DFT results

Crystal; Method; Remark; Result
P4/mbm Hf3Si2(100) on P21/c LaVO4(001); r²SCAN+rVV10; this method failed a lab check: work of separation; work of separation 2.36 J/m²
cubic GaSb(110)/tetragonal AgAlTe2(110) heterostructure, lattice match 3; HSE06; this method missed its lab check; "valence offset (film less substrate) 0.80 eV; conduction offset (film less substrate) -0.51 eV"
1L PtSe2 contacted by Ru(0001); r²SCAN+rVV10; -; "unrelaxed work of separation 1.873 J/m²; spacing 2.289 Å; work function of the contact 5.136 eV; change of vacuum level on adding the sheet -0.077 eV"
orthorhombic Fe3Al2Si4(001)/trigonal La2O3(0001) interface; r²SCAN+rVV10; -; "shortest distance across 1.65 Å; interface dipole 1.55 eV"